Calculated properties

RhSbO₄(110) slab (I4₁md, No. 109), 11.6 Å slab by HISS+SOC -> calculated direct band gap 3.337 eV
LaY₂Ga₆ (P-31m, No. 162), Ge substituting for Ga, 1 out of 18 by r2SCAN+SOC (remark: doubtful: it includes the strain energy of another functional's geometry) -> energy of substitution -0.11 eV
KBaSb(110) slab (F-43m, No. 216), 11.5 Å slab by HISS -> calculated energy gap 1.44 eV
Pt₂Cu(100) slab (Cmcm, No. 63), 7.5 Å slab by HSE -> E_vac − E_F 5.22 eV